Simulation summary

Task: estimate the PET-OMat-S (machine-learned potential) result for C2GeSi in Amm2 (remark: doubtful: it includes the strain energy of another functional's geometry).
Answer: total energy with respect to the P-6m2 configuration with 0% unlike-atom pairs -18.75 meV atom⁻¹

Task: estimate the PET-OMat-S+D3(BJ) (machine-learned potential) result for MoSeTe in P-6m2 (P-6m2 order with 7% unlike pairs).
Answer: total energy with respect to the P-6m2 configuration with 0% unlike-atom pairs -1.676 meV atom⁻¹